Simulation summary

formula  space group  system  theory  result
wolframite indium orthoniobate  -  (010) facet  HSE06, as a correction to r²SCAN+rVV10  HSE06 ionization potential 7.94 eV
orthorhombic Ra2CdO3  Imm2  (010) facet  HSE06, as a correction to r²SCAN+rVV10  HSE06 ionization potential 1.32 eV; depth of the HSE06 conduction band edge below the vacuum level at the most stable surface -0.52 eV
tetragonal ZnVOF5  I4mm  (110) facet  HSE06, as a correction to r²SCAN+rVV10  HSE06 ionization potential 10.42 eV; depth of the HSE06 conduction band edge below the vacuum level at the most stable surface 5.99 eV
Li2Cr2O7  Fdd2  (100) surface  HSE06, as a correction to r²SCAN+rVV10  HSE06 ionization potential 8.95 eV; depth of the HSE06 conduction band edge below the vacuum level at the most stable surface 5.30 eV